Simulation summary

Calculations on NH2NH(ads) on Br-precovered Mo(110) with an Br areal density of 3.6 × 10^14 cm⁻² (1.12 nm² surface supercell) with rev-vdW-DF2 (remark: this method missed its lab check on clean surfaces) yield a formation energy (reference species: NH3(g), H2(g)) of -0.18 eV and a weakening of adsorption relative to the clean surface (positive if weaker) of 0.20 eV.
With optB88-vdW//rev-vdW-DF2, we obtain for PH adsorbed on the Rh (211) facet (remark: the same calculation in rev-vdW-DF2 missed its lab check) a formation energy (reference species: PH3(g), H2(g)) of -2.76 eV.